Computed values

Within r2SCAN+rVV10, monoclinic Tl2AgUSe4 (P2/m) is found to have a ΔHf of -0.78 eV atom⁻¹. Within r²SCAN, Li14MgSi4 (I-42d) is found to have an energy separation between the two highest valence bands of 0.00 eV. Within r²SCAN, triclinic Na4TeO5 (P-1) is found to have an electron mass 19° off the [111] direction of 0.44 m0, an electron mass 6° off the [11−1] direction of 0.46 m0 and an electron mass 5° off the [1−10] direction of 0.54 m0. tetragonal Rb4AgI5 (I4) was studied in r2SCAN+rVV10, where its computed Eg^dir equals 3.27 eV and its computed electronic band gap Eg with SOC included equals 3.18 eV. Within r²SCAN, hexagonal Ni2SbTe (P-6m2) is found to have a ratio of absorption cross-section to particle volume for a small sphere suspended in water at wavelengths of 400 to 700 nm of 22 μm²/μm³ and a ratio of absorption cross-section to particle volume for a small sphere suspended in water at wavelengths of 700 to 1350 nm of 4.2 μm²/μm³. CsInSiO4 (Imm2) was studied in r²SCAN, where its ΔHf equals -2.37 eV atom⁻¹. orthorhombic Y6AgSe4 (Cmcm) was studied in r2SCAN+rVV10, where its silver 4d occupation number per atom equals 9.7, its centre of gravity of the occupied Ag 4d states with respect to the Fermi energy equals -5.15 eV, its yttrium 4d occupation number per atom equals 2.1, its centre of gravity of the occupied Y 4d states with respect to the Fermi energy equals -2.82 eV, its selenium 4p occupation number per atom equals 4.6 and its centre of gravity of the occupied Se 4p states with respect to the Fermi energy equals -5.10 eV. Within r²SCAN, Sr3Ga4Ge2 (C2/m) is found to have a stiffness coefficient c11 of 89.5 GPa, a stiffness coefficient c12 of 23.1 GPa, a stiffness coefficient c13 of 25.2 GPa, a stiffness coefficient c22 of 130 GPa, a stiffness coefficient c23 of 23.2 GPa and a stiffness coefficient c33 of 107 GPa. tetragonal BiMnIrO6 (P4_2nm) was studied in r2SCAN+U, where its absolute value of the spin moment μS at the Mn site (SOC included) equals 3.62 Bohr magnetons and its absolute value of the spin moment μS at the Ir site (SOC included) equals 0.51 Bohr magnetons. Within r²SCAN, tetragonal Cu5Zn4 (I4/mmm) is found to have an average QTAIM charge of Cu of -0.12 e and an average QTAIM charge of Zn of 0.15 e. Within r²SCAN, monoclinic La8Mg2Zn (C2/m) (remark: metallic, and in good metals electrons carry most of the heat) is found to have a ratio of bulk modulus to shear modulus of 1.99, a longitudinal sound velocity vL of 3.10 km/s, a S-wave velocity VS of 1.70 km/s, an average sound velocity of 1.90 km/s, a characteristic Debye temperature Θ of 175 K and a minimum lattice contribution to the thermal conductivity of 0.35 W m⁻¹ K⁻¹. Within r²SCAN, monoclinic Sr2Al2Ge3 (C2/m) is found to have an ωp of 2.13 eV, a root-mean-square Fermi velocity of 3.60 ×10⁵ m/s, a ρ·λ of 41.7 ×10⁻¹⁶ Ω m², a lowest free-carrier plasma energy of 1.41 eV, a maximum Drude plasma frequency of 2.72 eV and an electrical resistivity times electron mean free path (ρ·λ) for transport along the best axis of 25.8 ×10⁻¹⁶ Ω m².